Computed values

| Crystal | Symmetry | Case | Functional | Remark | Result | experiment |
|---|---|---|---|---|---|---|
| In2KCSb | P4mm | - | DFT-PBEsol | doubtful | electronic density of states near the Fermi level (within about 0.2 eV) 0.287 states/eV per atom | - |
| CdSnSbBi | R3m | - | PW91 | - | electronic density of states near the Fermi level (within about 0.2 eV) 0.189 states/eV per atom; mean Fermi speed 4.472 10⁵ m/s | - |
| Ti2CSi | R-3m | - | DFT-PBE | - | electronic density of states near the Fermi level (within about 0.2 eV) 0.489 states/eV per atom; mean Fermi speed 3.963 10⁵ m/s | - |
| rock salt InSb | - | - | DFT-PBEsol | - | electronic density of states near the Fermi level (within about 0.2 eV) 0.620 states/eV per atom; mean Fermi speed 10.11 10⁵ m/s | - |
| L10 CuNi | P4/mmm | - | WC | doubtful: the average over energy may be far from the value at the Fermi level itself, and can even change the other way | electronic density of states near the Fermi level (within about 0.2 eV) 1.413 states/eV per atom | - |
| In4P3As | R-3m | - | DFT (r2SCAN) | - | electronic density of states near the Fermi level (within about 0.2 eV) 0.469 states/eV per atom | - |
| Nb2CN | P4/nmm | [001] axis strained uniaxially by -0.8% | DFT (LDA) | - | electronic density of states near the Fermi level (within about 0.2 eV) 0.417 states/eV per atom | - |
| Ge2C3 | R3m | - | DFT (r2SCAN) | - | electronic density of states near the Fermi level (within about 0.2 eV) 0.151 states/eV per atom | - |
| MnTe | Fm-3m | - | SCAN | not the ground state | electronic density of states near the Fermi level (within about 0.2 eV) 0.314 states/eV per atom; mean Fermi speed 6.141 10⁵ m/s; electron spin polarization in an energy window around E_F 40.04 %; largest on-site spin moment 4.382 μ_B | MnTe (NiAs type, P63/mmc): ordered moment 5 μB (for Mn) |
| GaLa3N4 | Pm-3m | - | DFT-PBEsol | - | electronic density of states near the Fermi level (within about 0.2 eV) 0.350 states/eV per atom; Voigt–Reuss–Hill shear modulus 43.59 GPa; Hill Young's modulus E_H 117.7 GPa; second-order elastic constant C11 168.1 GPa; second-order elastic constant C12 111.5 GPa; second-order elastic constant C44 58.26 GPa | - |
| InAg2Sn | Fm-3m | at 12 GPa | DFT (r2SCAN) | - | electronic density of states near the Fermi level (within about 0.2 eV) 0.407 states/eV per atom; mean Fermi speed 11.70 10⁵ m/s | - |
| NiCrSe2 | P-3m1 | at 7.5 GPa | DFT-PBEsol | - | electronic density of states near the Fermi level (within about 0.2 eV) 0.583 states/eV per atom; mean Fermi speed 3.381 10⁵ m/s; electron spin polarization in an energy window around E_F 54.18 %; largest on-site spin moment 2.551 μ_B | - |
| Ca2N | R-3m | - | PBE+D3(BJ) | - | electronic density of states near the Fermi level (within about 0.2 eV) 0.312 states/eV per atom; mean Fermi speed 4.446 10⁵ m/s | - |
| L12 Cu3Pd | - | +2% isotropic strain within the (001) plane | DFT (LDA) | - | electronic density of states near the Fermi level (within about 0.2 eV) 0.357 states/eV per atom; strain energy 3.952 meV/atom; average in-plane stress (tensile positive) 2.718 GPa | - |
| TiMoSe4 | - | sheet | DFT-PBE | - | electronic density of states near the Fermi level (within about 0.2 eV) 0.584 states/eV per atom | - |
| SnGe3 | C2/m | - | DFT (r2SCAN) | doubtful | electronic density of states near the Fermi level (within about 0.2 eV) 0.034 states/eV per atom | - |